First-principles data

PET-OMAD-S+D3(BJ) (machine-learned potential) gives rhombohedral Cl2SSr2 in R-3m a lowest zone-center optical phonon frequency (negative if imaginary) of 76.04 1/cm.
PBEsol gives orthorhombic Al2RuW in Amm2 a lowest zone-center optical phonon frequency (negative if imaginary) of -40.45 1/cm.
r²SCAN predicts that tetragonal CoNZn3 in P4/mmm has a lowest zone-center optical phonon frequency (negative if imaginary) of -114.1 1/cm.
MACE-MPA-0 (machine-learned potential) gives LaYMn2Rh2P4 in C222 a lowest zone-center optical phonon frequency (negative if imaginary) of 69.45 1/cm.
r²SCAN predicts that RbLaIn2Cl6 in R3 (+0.8% biaxial strain in the (10-10) plane) has a lowest zone-center optical phonon frequency (negative if imaginary) of 34.53 1/cm, a direction-averaged optical dielectric constant of 3.065 and a static refractive index n(0) averaged over directions of 1.751.
PBEsol gives rhombohedral AlGa2InP4 in R3m a lowest zone-center optical phonon frequency (negative if imaginary) of 50.80 1/cm.
rVV10 gives ZrTiS4Br4 in C2 a lowest zone-center optical phonon frequency (negative if imaginary) of 65.24 1/cm.
r²SCAN predicts that tetragonal ordered Mg0.5Cd0.5Se in P-4m2 has a lowest zone-center optical phonon frequency (negative if imaginary) of 61.35 1/cm, an average lattice thermal conductivity at 300 K of 8.055 W/mK, a 300 K lattice thermal conductivity (LTC) transverse to the c axis of 8.510 W/mK, a lattice contribution to the c-axis thermal conductivity at 300 K of 7.143 W/mK and a κ_l,avg (300 K, no isotope scattering) of 8.356 W/mK.
PBEsol predicts that chalcostibite CuS2Sb (+2.4% uniaxial deformation along [100]) has a lowest zone-center optical phonon frequency (negative if imaginary) of 32.74 1/cm.
PBEsol gives trigonal Al2BaGa2O8Sr in P-3 (biaxially strained by +0.5% in the (0001) plane) a lowest zone-center optical phonon frequency (negative if imaginary) of 48.35 1/cm, a direction-averaged optical dielectric constant of 3.322, a static refractive index n(0) averaged over directions of 1.823 and a birefringence (n_e − n_o) of -0.054.
MEAM (force field) gives tetragonal CoPd3 in P4/mmm (biaxially strained by +1% in the (001) plane) a lowest zone-center optical phonon frequency (negative if imaginary) of 108.9 1/cm.
PET-OMAD-S+D3(BJ) (machine-learned potential) gives trigonal La4S3Sb2 in P-3m1 a lowest zone-center optical phonon frequency (negative if imaginary) of 50.60 1/cm.